Computed values

| formula | symmetry | case | functional | net spin moment of the cell [μB] | largest spin moment on one atom [μB] |
|---|---|---|---|---|---|
| NpOS | P4/nmm | P substituting for S, 1 in 8 | PBEsol+U | 23.84 | 2.889 |
| FrK2As | Fm-3m | Si substituting for As, 1 in 8 | HSE06 | 1 | 0.169 |